Na2Te2AsPO10 in P1 / HSE / energy of formation -1.64 eV per atom
Ti4Fe in I4/m, (100) surface plane, 14.1 Å thick / r²SCAN / computed band gap 0.00 eV
Cd7S4Se3 in R3, P replacing S (P_S) (site 1 of 2), sublattice concentration 1/8 / HSE (remark: doubtful) / net spin moment of the cell 0.995 μB / largest spin moment on one atom 0.165 μB
SnPt2Se6, freestanding sheet / vdW-DF-cx / electron affinity 4.30 eV
ZrNb4VN6 in R3, neutral N-site vacancy (v_N) (site 1 of 2), 48-atom host supercell, chemical potentials taken from the elemental phases / r2SCAN+SOC (remark: doubtful: it includes the strain energy of another functional's geometry) / defect formation energy 3.08 eV
Ca3Cu2O4Br2 in I4/mmm, Cl substituting for Br, 10% Cl / r2SCAN+D3(BJ) / lattice constant a 3.829 Å / lattice constant c 23.25 Å / mean distance from the doped site to its 5 nearest neighbours 2.918 Å / change in volume per atom -0.754 %
TaMoTe4 in Pmn21, sheet, 2 layers / MS-PBEl (remark: doubtful) / work function 4.85 eV
Cd4S3Se in C2/m, (010) surface plane, 3.9 Å thick / GGA-PBEsol / surface energy 0.48 J/m²
CaAg2ZnF8 in C2/m, (010) surface plane, 3.4 Å thick / r²SCAN / work function 7.77 eV
FePtPdNi in I-4m2, (100) surface plane, 5.7 Å thick / BEEF-vdW (remark: doubtful: it includes the strain energy of another functional's geometry) / surface energy 1.87 J/m²
FePt3Ni12 in Fmmm, Co replacing Ni (Co_Ni) (next to 8 Ni and 4 Pt), sublattice concentration 1/24 / r²SCAN / substitution energy 0.02 eV
V5Pd in C2/m, (010) surface, 9.1 Å film / WC / work function 3.38 eV
CaPt2 in P6_3/mmc / r²SCAN / density of states within about 0.4 eV of the Fermi level 0.514 states/eV per atom
Ba2N2At in P-1 / r²SCAN / density of states within about 0.4 eV of the Fermi level 0.392 states/eV per atom
Cs2TlCl5 in I4mm / r²SCAN / energy of formation -1.64 eV per atom
Ga3AlP2Sb2 in C2, neutral antisite Ga on the Sb sublattice (Ga_Sb), supercell size: 32 atoms / LDA / largest spin moment on one atom 0.001 μB
NbNi8 in I4/mmm, (100) surface plane, 15.0 Å thick / HSE / computed band gap 0.00 eV
Ti3C2Si in P6_3/mmc, La replacing Ti (La_Ti) (6-fold site), 16.7% La substitution / HISS / density of states within about 0.4 eV of the Fermi level 0.195 states/eV per atom
SnZrBr6 in C2/m / LDA / computed band gap 1.82 eV
Hf2Mo3Si4 in P2_1/c, (010) surface plane, 10.0 Å thick / rev-vdW-DF2 (remark: doubtful: it includes the strain energy of another functional's geometry) / surface energy 2.55 J/m²
ZrTa5Mo6 in Immm / r2SCAN+D3(BJ)+SOC / density of states within about 0.4 eV of the Fermi level 0.891 states/eV per atom
Fe2Ni5 in C2/c / HSE12s / computed band gap 0.00 eV
PdAl2 in Fm-3m, Li replacing Pd (Li_Pd), sublattice concentration 1/8 / r2SCAN+rVV10 / density of states within about 0.4 eV of the Fermi level 0.372 states/eV per atom
HgGa4P4Se in R3m / r²SCAN / hole mass (harmonic mean over directions) 0.317 m_e
YPt2In, (010)-oriented film, ≈9-Å-thick layer with the outermost In substituted by Ga, indices in the ordered crystal's lattice basis / GGA-PBEsol / density of states within about 0.2 eV of the Fermi level 0.490 states/eV per atom
MnP-type ZrTe, (110) surface plane, 5.0 Å thick / GGA-PBEsol / work function 4.00 eV
Al2PAs in Pca2_1, (100) surface plane, 3.4 Å thick / r²SCAN / electron affinity 3.67 eV
MgCd2Zn2Se5 in R3m, neutral Se interstitial, 40-atom cell, from the pure elements / PET-OMAD-S (machine-learned potential) / defect formation energy 1.39 eV
TaNi7As2 in I4/mmm / r²SCAN / density of states within about 0.2 eV of the Fermi level 0.733 states/eV per atom
U2Ni2Sn in P4/mbm, (100) surface, 10.0 Å film / GGA-PBEsol / work function 3.52 eV
MnAs2F12, freestanding sheet / r²SCAN / electron affinity 5.70 eV
anticotunnite Li2O, Pd replacing Li (Pd_Li) (3-fold site), 6.25% Pd substitution / PBEsol+SOC / net spin moment of the cell 0.993 μB / largest spin moment on one atom 0.626 μB / largest orbital moment on one atom, in size 0.045 μB